a Si vacancy near the interface of SiO2 on Si(001) (model 3), 3.4 Å into the Si from interface 1 | HSE06 (remark: one site in one model; one charge is only metastable; includes a wider rearrangement of the stack; this method missed its lab check) | thermodynamic charge-state transition energy (-1/-2) from the top of the silicon valence band: 1.30 eV